Pd4Sn [I4/m] by DFT (r2SCAN) -> compression modulus 172 GPa
Mn-Al compound Mn₅Al₈ [C2/m] by DFT (r2SCAN) -> enthalpy of formation -0.3 eV/atom [measured: Mn5Al8 (R3m): formation enthalpy = -40.8 kcal/mol (298 K)]
Ni8Cu3Ga4Sn2Ge2 [P1] by DFT (r2SCAN) -> mean atomic volume 14 Å³ per atom
silver platinum oxide AgPt₂O₆ [P4₂/mnm] by DFT (r2SCAN) -> mean atomic volume 11 Å³ per atom
TlNbO3 [P4mm] by DFT (r2SCAN) -> calculated direct gap E_g^dir 3.03 eV
Gd₃ZrO₅N [Cmc2₁] by hybrid DFT (HSE06) -> enthalpy of formation -3.2 eV/atom
Sr₂ZnTeO₆ [P2₁/c] by DFT (r2SCAN) -> enthalpy of formation -2.2 eV/atom
Mg₃Al₂Ge₃P₈ [P4̄] by the study of doping limits (r2SCAN, against HSE06's band edges) -> p-type dopability limit above the valence band edge 1.01 eV, n-type pinning energy below the CBM 0.77 eV, lower of the n-type and p-type doping limits 0.77 eV